Calculated properties

[DD-PBE0 on HSE06 geometries] tetragonal rutile O₂Sn, Co_Sn defect, charge 0, spin 1/2, about D2h symmetry, nucleus: O with 1 Co at 1.92 Å and 2 Sn at 2.11 Å, 1.92 Å from the atom with the most spin, mean of 2 alike: isotropic ¹⁷O hyperfine coupling a = -2.11 MHz, axial ¹⁷O hyperfine coupling b (A∥ = a + 2b) = -11.9 MHz, quadrupole coupling eQVzz/h of ¹⁷O = 7.47 MHz, net spin on the atom (in its Voronoi cell) = 0.006 electrons
[HSE06] MgO (Fm3̄m), Na_Mg–Ga_Mg center, charge -1, spin 1/2, about C2v symmetry, nucleus: O with 5 Mg at 2.03 to 2.10 Å and 1 Ga at 2.29 Å, 2.29 Å from the atom with the most spin, mean of 2 alike (remark: this charge is never the stable one): isotropic ¹⁷O hyperfine coupling a = -121 MHz, axial ¹⁷O hyperfine coupling b (A∥ = a + 2b) = -10.9 MHz, quadrupole coupling eQVzz/h of ¹⁷O = -0.53 MHz, field-gradient asymmetry η = 0.37, net spin on the atom (in its Voronoi cell) = 0.079 electrons, net s spin on the atom (in its PAW sphere) = 0.013 electrons
[HSE06] polar orthorhombic HfO₂ (Pca2₁), V_O–Ti_Hf center, charge -2, spin 1, on the O site with 4 Hf at a mean 2.18 Å, about C1 symmetry, nucleus: O with 3 Hf at 2.03 to 2.13 Å, 3.18 Å from the atom with the most spin (remark: the electron may be partly the host's own): isotropic ¹⁷O hyperfine coupling a = -3.86 MHz, axial ¹⁷O hyperfine coupling b (A∥ = a + 2b) = -1.03 MHz, quadrupole coupling eQVzz/h of ¹⁷O = 1.60 MHz, field-gradient asymmetry η = 0.67, net spin on the atom (in its Voronoi cell) = 0.022 electrons, net s spin on the atom (in its PAW sphere) = 0.001 electrons
[HSE06] HfO₄Zr (Pc), V_O–W_Hf center, polar orthorhombic phase, Hf and Zr in alternate (001) planes, charge +3, spin 1/2, on the O site with 2 Hf and 2 Zr at a mean 2.19 Å, about C1 symmetry, nucleus: O with 1 W at 1.96 Å, 1 Hf at 2.07 Å and 1 Zr at 2.23 Å, 1.96 Å from the atom with the most spin: isotropic ¹⁷O hyperfine coupling a = 2.10 MHz, axial ¹⁷O hyperfine coupling b (A∥ = a + 2b) = -5.35 MHz, quadrupole coupling eQVzz/h of ¹⁷O = -2.01 MHz, field-gradient asymmetry η = 0.45, net spin on the atom (in its Voronoi cell) = 0.038 electrons, net p spin on the atom (in its PAW sphere) = 0.010 electrons
[r²SCAN on HSE06 geometries] rutile O₂Ti (P4₂/mnm), Co_Ti defect, charge -2, spin 3/2, about D2h symmetry, nucleus: O with 2 Ti at 1.86 to 1.87 Å and 1 Co at 2.08 Å, 2.08 Å from the atom with the most spin, mean of 4 alike (remark: in a test radical the isotropic part was over 25% off the all-electron value): isotropic ¹⁷O hyperfine coupling a = -13.3 MHz, axial ¹⁷O hyperfine coupling b (A∥ = a + 2b) = -2.44 MHz
[r²SCAN on HSE06 geometries] alpha-Al2O3 (R-3c), Cl on O's site next to Ge on Al's site, charge +1, spin 1/2, about C1 symmetry, nucleus: O with 3 Al at 1.83 to 1.97 Å and 1 Ge at 2.01 Å, 2.01 Å from the atom with the most spin (remark: this charge is never the stable one; in a test radical the isotropic part was over 25% off the all-electron value): isotropic ¹⁷O hyperfine coupling a = -133 MHz, axial ¹⁷O hyperfine coupling b (A∥ = a + 2b) = -22.0 MHz
[PBEsol on HSE06 geometries] A-type La₂O₃, V_La–Hf_La center, charge -3, spin 1/2, about C1 symmetry, nucleus: O with 4 La at 2.32 to 2.45 Å, 4.65 Å from the atom with the most spin (remark: not fully relaxed; probably depends on the cell's size): isotropic ¹⁷O hyperfine coupling a = -0.08 MHz, axial ¹⁷O hyperfine coupling b (A∥ = a + 2b) = -3.10 MHz, quadrupole coupling eQVzz/h of ¹⁷O = 0.87 MHz, net spin on the atom (in its Voronoi cell) = 0.065 electrons
[DD-PBE0 on HSE06 geometries] m-O₂Zr, Y_Zr–N_O center, charge +3, spin 1/2, on the O site with 3 Zr at a mean 2.09 Å, about C1 symmetry, nucleus: O with 1 N at 1.36 Å and 3 Zr at 2.26 to 2.41 Å, 1.36 Å from the atom with the most spin: isotropic ¹⁷O hyperfine coupling a = -12.4 MHz, axial ¹⁷O hyperfine coupling b (A∥ = a + 2b) = -22.4 MHz, quadrupole coupling eQVzz/h of ¹⁷O = -12.2 MHz, net spin on the atom (in its Voronoi cell) = 0.117 electrons